* MoH$_{3}$F$_{3}$ in R3m, #160, external pressure of 4 GPa: rMS-RPBEl m$_{e}$* 3.01 mₑ